DFT results

According to r²SCAN, Li2BiIO5 (P-1) has a net magnetization of 0.00 μB per atom.